Calculated properties

Q: What does r²SCAN give for a Cd-for-Cu substitution (site 2 of 3) in CoNi3Cu4 intermetallic (space group P4mm) (1 of 16 replaced)?
A: The substitution energy is 0.55 eV.

Task: estimate the r²SCAN result for a Bi-for-Pt substitution in PtSbTe (space group P213) (1 of 8 replaced).
Answer: substitution energy 2.20 eV